perovskite CaTiO3 with 2 Ti replaced by Zr in a supercell of 8 formula units, single quasi-random supercell, zero stress / LDA (remark: not checked against measurements) / energy relative to 0.75 perovskite CaTiO3 + 0.25 perovskite CaZrO3: 68.3 meV per formula unit